First-principles data

With rev-vdW-DF2, we obtain for Ni_Mo–V_S complex in free-standing monolayer 2H-MoS2 (remark: a lower bound, as the guest's own compounds aren't counted; not checked against measurements) a formation energy of the neutral defect, Mo-rich, relative to face-centred cubic Ni of 4.15 eV and a formation energy of the neutral defect, S-rich, relative to face-centred cubic Ni of 2.81 eV.